Calculated properties

Co4GeSc2Sn (No. 129); DFT (PBEsol) (remark: without LO-TO splitting); maximum zone-center phonon frequency (no LO-TO splitting) 313 1/cm
AlGaS2Se (No. 36); MACE-MPA-0+D3(BJ) (machine-learned potential); average volume per atom 20.6 Å³ per atom
CuO2Zn (No. 156), -2% uniaxial strain parallel to [1-100]; r2SCAN meta-GGA; lattice parameter a 3.154 Å; lattice parameter c 5.282 Å; theoretical density 5.785 g/cc; mean nearest-neighbour (NN) spacing 1.937 Å; minimum distance from Zn to its nearest neighbors 1.943 Å; d_max from Zn to its first coordination shell 2.000 Å
Re2S3Se (R3m); r2SCAN meta-GGA (remark: doubtful: it includes the strain energy of another functional's geometry); ΔE_f -0.30 eV per atom
Co4FePd (No. 25); HSE06 hybrid DFT; net magnetization 1.86 μB per atom
Ti3PtS8 (R-3m), at 3 GPa; PET-MAD-S 1.6+D3(BJ) (machine-learned potential); average volume per atom 18.2 Å³ per atom
GeSi (No. 187); DFT (PBEsol); θ_D from elastic constants 449.6 K
CGe2MoWY2 (No. 8), uniaxial ε_[001] = +3%, ε_⊥ = 0; r2SCAN meta-GGA; strain energy E_s 10.22 meV atom⁻¹; uniaxial stress σ (positive in tension) 6.001 GPa
layered perovskite Nb2O7Sr2 (No. 36), -3% biaxial strain parallel to (001); r2SCAN meta-GGA; effective mass of electrons 1.46 m_0
LiNbO3-type LiO3Ta, +1% uniaxial strain parallel to [1-100]; r2SCAN0; computed lowest direct band-gap energy E_dir 6.392 eV; vs lab value: unstrained LiO3Ta (R3c): smallest direct gap 4.9 eV (298 K)
Hf2FeCu3Al2 (P3m1); PET-OMat-S (machine-learned potential) (remark: without LO-TO splitting); maximum zone-center phonon frequency (no LO-TO splitting) 336 1/cm
K5P2Rb (No. 156); r2SCAN meta-GGA (remark: doubtful); direction-averaged hole mass m_h (harmonic mean) 1.792 m_0